Computed values

When Zn at the Au position (site 2 of 3) in orthorhombic ordered LaAu2Ga1.5Al0.5 (C222) (1-in-12 replacement) is calculated with r2SCAN+SOC, the near-Fermi-level density of states (DOS, window half-width ≈ 0.4 eV) is 0.453 states/eV per atom.

When Sr at the Mg position in monoclinic Ca2MgRuO6 (C2/m) (1-in-4 replacement) is calculated with SevenNet-0 (machine-learned potential), the energy of substitution is 0.93 eV.

When Pb at the Sn position in orthorhombic MnZnSnO4 (Imma) (1-in-4 replacement) is calculated with r2SCAN, the near-Fermi-level density of states (DOS, window half-width ≈ 0.4 eV) is 0.196 states/eV per atom.

When cubic TaVRuAl(110) surface (F-43m) (4.4 Å thick) is calculated with r2SCAN, the WF is 4.44 eV.

We ran r2SCAN on monoclinic Hf2S3(010) surface (C2/m) (5.3 Å thick) and found that its average distance from each atom to its closest neighbor is 2.498 Å, its vertical distance between the film's topmost and bottommost nuclei is 3.707 Å and its closest atom–atom distance is 2.478 Å.

We ran r2SCAN on hexagonal LaCu3Ni2 (P6/mmm) and found that its length of lattice vector a is 5.010 Å, its cell parameter along the c axis is 4.054 Å, its mass per unit volume is 8.420 g/cm³, its average distance from each atom to its closest neighbor is 2.557 Å and its mean separation ⟨d⟩ between copper and its 8 closest neighbors is 2.498 Å.

We ran HISS on tetragonal HfTe4 (P4/mcc) and found that its computed band gap is 0.00 eV.

When hexagonal CaCuAs (P-6m2) is calculated with PBEsol, the volume is 19.7 Å^3/atom.

We ran r2SCAN+SOC on monoclinic Ti2Co3IrPt2 (C2/m) (remark: doubtful) and found that its net spin moment is 0.45 μB/atom.

When Zn at the Ni position in cubic Rh3Ni (Pm-3m) (1-in-8 replacement) is calculated with r2SCAN (remark: doubtful), the M_tot per cell is 17.71 Bohr magnetons.

We ran r2SCAN on a neutral vacant Sn site in orthorhombic Cs2SnBrI3 (Immm) (supercell of 35 atoms) (remark: doubtful) and found that its M_tot per cell is 0.500 Bohr magnetons and its largest local magnetic moment (spin contribution) is 0.062 Bohr magnetons.

When the (100) surface of SrRuZnP (P4/nmm) (11.8 Å film) is calculated with r2SCAN, the γ_surf is 0.79 J/m².

When tetragonal ordered Hf0.5Zr0.5TaSi(100) surface (I4mm) (7.6 Å thick) is calculated with PBEsol, the γ_surf is 2.67 J/m².

We ran B3PW91 on Te at the B position in low-pressure Mg3BN3 (1-in-6 replacement) and found that its computed maximum gap around the Fermi energy is 1.589 eV, its computed occupied-unoccupied gap is 1.589 eV, its M_tot per cell is 1 Bohr magnetons and its largest local magnetic moment (spin contribution) is 0.326 Bohr magnetons.

We ran PBEsol on the (001) surface of LaIrAl2 (Cmcm) (11.0 Å film) and found that its WF is 3.83 eV.

We ran r2SCAN+D3(BJ) on Ag at the Ru position in rhombohedral Sc4Ru2PdGa (R-3m) (1-in-8 replacement) and found that its near-Fermi-level density of states (DOS, window half-width ≈ 0.4 eV) is 0.480 states/eV per atom.